DFT results

When orthorhombic LiCoCrO4 in Imma, no. 74 is calculated with r²SCAN+U, the formation energy is -1.80 eV/atom.
When MnIrTe in F-43m is calculated with r2SCAN meta-GGA, the magnetic moment is 1.34 μB/atom.
We ran r²SCAN+rVV10 on trigonal Cs2SeO3 in P-3m1, no. 164 and found that its theoretical band gap is 4.55 eV.
When monoclinic (C2H6O)2(Cl2) in C2/m, no. 12 is calculated with r²SCAN+D4, the volume is 10.1 Å³/atom.